With r2SCAN+rVV10, we obtain for the reaction InMe2* → InMe* + Me* (further dissociation; following InMe3 → InMe2* + Me*; the grafted In is bonded to one N of the surface) on bare TiN(100) (1.16 nm² cell) (remark: its electronic state is in doubt; the reference surface relaxed to a lower form) a transition-state interatomic distance of the In–C bond broken in the reaction of 2.90 Å and a lower bound on the TS imaginary frequency of 24 cm⁻¹.